DFT results

orthorhombic Nb₂B (Cmcm) by B3LYP → magnetic moment 0.00 μB/atom
monoclinic WTeO₅ (P2₁) by r2SCAN → magnetic moment 0.00 μB/atom
tetragonal CsBF₄ (I4₁/amd) by r2SCAN → magnetic moment 0.00 μB/atom
Li2ZnSn (F-43m) by r2SCAN+rVV10 → magnetic moment 0.00 μB/atom
hexagonal Li₂CoGaO₄ (P6₃mc) by r2SCAN+U → magnetic moment 0.00 μB/atom
CsTlO (C2/m) by r2SCAN+rVV10 → magnetic moment 0.00 μB/atom
orthorhombic ThAl₃C (Cmcm) by r2SCAN → magnetic moment 0.00 μB/atom
monoclinic AsNS₂F₆ (C2/m) by optB86b-vdW → magnetic moment 0.00 μB/atom
hexagonal ZrNi₃B₂ (P6/mmm) by r2SCAN → magnetic moment 0.25 μB/atom
hexagonal Sn₇Mo₃Se₆ (P-6m2) by r2SCAN+rVV10 → magnetic moment 0.00 μB/atom
tetragonal LiAlSn₂As₄ (I-4) by r2SCAN+rVV10 → magnetic moment 0.00 μB/atom
vacancy-ordered double perovskite K₂PdBr₆ by rev-vdW-DF2 → magnetic moment 0.00 μB/atom
Ho2MgNi2 (P4/mbm) by r2SCAN (remark: 4f moments left out) → magnetic moment 0.00 μB/atom
Na2BaMgP (P4/nmm) by r2SCAN+rVV10 → magnetic moment 0.00 μB/atom
orthorhombic Re₂TcB (Cmcm) by r2SCAN → magnetic moment 0.00 μB/atom
rocksalt LaAs (Fm-3m) by r2SCAN+rVV10 → magnetic moment 0.00 μB/atom
orthorhombic LaO(OH) (Pmn2₁) by r2SCAN → magnetic moment 0.00 μB/atom
monoclinic CuAuSe₄ (P2₁/m) by r2SCAN → magnetic moment 0.00 μB/atom
CuPt-ordered In₀.₅Ga₀.₅P (R3m) by HSE06 → magnetic moment 0.00 μB/atom
FeOCl-type TiNBr by r2SCAN → magnetic moment 0.00 μB/atom
LaTaON₂ perovskite (Imma) by r2SCAN → magnetic moment 0.00 μB/atom
orthorhombic Lu₂Y₂ThIn₃ (Cmcm) by r2SCAN (remark: the magnetic order is undecided) → magnetic moment 0.04 μB/atom
cubic Cs₂KRhF₆ (Fm-3m) by r2SCAN+rVV10 → magnetic moment 0.00 μB/atom
MnF4 (P43212) by r2SCAN+U → magnetic moment 0.00 μB/atom